Computed values

Task: estimate the PBEsol+U result for Ta substituting for V in Mg3VO4 (Cmmm) (1 in 4).
Answer: total magnetic moment per cell 0.042 μB and maximum atom-resolved spin moment 2.615 μB

Q: What does TM give for neutral hydrogen in an interstitial position (H_i) in Ta2VO6 (tantalum vanadium oxide) (P-31m) (27-atom cell) (remark: doubtful: the cell isn't fully relaxed)?
A: The total magnetic moment per cell is 8 μB and the maximum atom-resolved spin moment is 2.372 μB.

Task: estimate the rev-vdW-DF2 result for a sulfur-on-nitrogen substitution (S_N) (site 2 of 3) in Al2B4N5P (P1) (1 in 15).
Answer: total magnetic moment per cell 0.999 μB and maximum atom-resolved spin moment 0.117 μB

Task: estimate the DFT-PBEsol result for a tungsten-on-calcium substitution (W_Ca) in K2NiF4-type Ca2SiO4 (1 in 10).
Answer: total magnetic moment per cell 2 μB and maximum atom-resolved spin moment 1.073 μB